First-principles data

When a Ta atom (bonded to 5 F, and to O of the surface) of intact adsorbed TaF5 on α-cristobalite SiO2(101) with 2.4 OSiMe3 and 2.4 OH per nm² (coverage 0.61 per nm²) is calculated with HSE06 ΔSCF on r2SCAN+rVV10 geometries (remark: its lab check passed, but had no case like this; one of several forms of this termination; its calibration, in a metal, may not carry over; less sure, as electrons probably drifted into a level that the hole pulls down; less sure for a transition metal in a compound), the core-level Ta 4f7/2 binding energy (from the vacuum level of the adsorbate-free surface, calibrated to one measured line) is 33.95 eV.
When a surface Ta atom (bonded to H and 10 Ta; level with the adsorbate-free surface's top heavy atom; one of 5 alike) beside reacted Si2H6 (split into H2Si2 (on Ta) and 4 × H (on Ta)) on clean Ta(110) surface (surface concentration Γ = 0.81 nm⁻²) is calculated with r2SCAN ΔSCF on r2SCAN+rVV10 geometries (remark: its lab check passed, but had no case like this; other products may be lower), the core-level Ta 4f7/2 binding energy (from the Fermi level, calibrated to one measured line) is 21.90 eV, the core-level Ta 4f7/2 binding-energy shift (relative to the substrate's own line) is 0.34 eV, the initial-state part of the Ta 4f7/2 shift (relative to the substrate's own line) is 0.43 eV and the final-state (screening) part of the Ta 4f7/2 shift (relative to the substrate's own line) is -0.09 eV.
When a surface Ta atom (bonded to 5 N, and to C of the adsorbate; 0.4 Å below the adsorbate-free surface's top heavy atom; one of 2 alike) beside intact adsorbed W(CO)6 on adsorbate-free cubic-phase TaN(100) with structural distortion (surface concentration Γ = 0.65 nm⁻²) is calculated with PBEsol ΔSCF on r2SCAN+rVV10 geometries (remark: its lab check passed, but had no case like this; the thin slab distorts; the surface is metastable, as it has a lower form; a lower magnetic state wasn't used; the slab is probably too thin, so it may be 0.4 eV off; its calibration, in a metal, may not carry over), the core-level Ta 4f7/2 binding energy (from the Fermi level, calibrated to one measured line) is 23.38 eV.
When a Ta atom (in a molecule with no bond to the surface; bonded to 5 N) of intact adsorbed Ta(NMe2)5 on β-Si₃N₄(0001) termination carrying 6.0 NH₂ + 6.0 NH per nm² (surface concentration Γ = 0.67 nm⁻²) is calculated with HSE06 ΔSCF on r2SCAN+rVV10 geometries (remark: its lab check passed, but had no case like this; its calibration, in a metal, may not carry over; less sure for a transition metal in a compound), the core-level Ta 4f7/2 binding energy (from the vacuum level of the adsorbate-free surface, calibrated to one measured line) is 28.59 eV.
When a Ta atom (bonded to 5 O, and to O of the surface) of intact adsorbed Ta(OEt)5 on (0001)-oriented α-Al₂O₃ with its surface hydroxylated to 15.3 bridging OH per nm² (surface concentration Γ = 0.73 nm⁻²) is calculated with r2SCAN ΔSCF on r2SCAN+rVV10 geometries (remark: its lab check passed, but had no case like this; its calibration, in a metal, may not carry over; less sure for a transition metal in a compound), the core-level Ta 4f7/2 binding energy (from the vacuum level of the adsorbate-free surface, calibrated to one measured line) is 30.60 eV.